DFT results

LAK on r²SCAN geometries gives an O atom (bonded to 3 In; 3.09 Å from the defect) at an O vacancy holding one H (charge +1; as H on metal; the missing O was bonded to 4 In; nearest metals In at 2.1 Å, In at 2.2 Å, In at 2.4 Å, In at 2.8 Å and Zn at 3.7 Å) in non-crystalline In-Zn oxide of metal composition In:Zn = 2:1 (remark: such values missed their lab check; a learned potential made the glass; the structure isn't a minimum in HSE06) a ¹⁷O C_Q of 4.14 MHz.